DFT results

Sc₇Zr₃Si₆ in #189
functional: DFT-r2SCAN
root-mean-square Fermi velocity: 1.66 10⁵ m/s

LiCoAs in #129
functional: DFT-r2SCAN
root-mean-square Fermi velocity: 3.17 10⁵ m/s
excess of the majority spin's squared plasma frequency over the minority's: 0.0 eV²